Calculated properties

Calculations on the (01-12) KSbTe2Y2 surface (No. 164) with r²SCAN+rVV10 yield an ionization potential of 4.3 eV.